crystal  case  method  remark  result
perovskite CaTiO3 with 1 Ca replaced by Ba and 1 Ti by Hf in a supercell of 8 formula units  one quasi-random cell, stress-free, space group P1  r2SCAN+rVV10  not checked against measurements  mean bond length of Ca 2.474 Å; shortest bond of Ca 2.285 Å; effective coordination number of Ca 7.4; largest displacement of Ca from its ideal site 0.52 Å; mean bond length of Ba 2.788 Å; shortest bond of Ba 2.612 Å
a (110) superlattice of perovskite CaTiO3 and CaHfO3  1 and 1 cation planes in turn, stress-free, space group P21/c  r2SCAN+rVV10  not checked against measurements  mean bond length of Ca 2.439 Å; shortest bond of Ca 2.300 Å; effective coordination number of Ca 6.7; largest displacement of Ca from its ideal site 0.31 Å; mean bond length of Hf 2.066 Å; shortest bond of Hf 2.051 Å